DFT results

GeSi11 (Pmm2)
functional: PET-OMAD-S (machine-learned potential)
atomic volume: 20 Å³ per atom

Ti<sub>2</sub>CrN (P-3m1)
functional: DFT-r2SCAN
B<sub>0</sub>: 133 GPa